DFT results

| Crystal | Space group | System | Method | Result |
|---|---|---|---|---|
| tetragonal BaHgS2(001) surface | #140 | - | r²SCAN+rVV10 | surface energy 0.52 J/m² |
| orthorhombic Ga2SSe | #31 | - | r²SCAN+rVV10 | shear modulus 14 GPa; elastic modulus 38 GPa |
| tetragonal AlAs4GaSiZn | #113 | - | hybrid DFT (HSE06) | net magnetization 0.00 μB per atom |
| nickeline (AsNi) | - | (11-22) slab, spin-unpolarized | DFT-PBEsol | surface energy 1.03 J/m² |
| trigonal B7Be2N7Te2 | #143 | - | DFT (r2SCAN) | theoretical band-gap energy 2.28 eV |
| monoclinic HfO12Sn4Zr3 | #7 | - | DFT (r2SCAN) | bulk modulus K 60 GPa |
| monoclinic BrCd2HS4Zn2(001) surface | #11 | - | r²SCAN+rVV10 | ionization potential (semilocal DFT) 6.93 eV; E_vac − E_CBM (semilocal DFT) 4.74 eV |
| CuBe3AlO5 | R3m | (11-20) surface | DFT (r2SCAN) | surface energy 1.51 J/m² |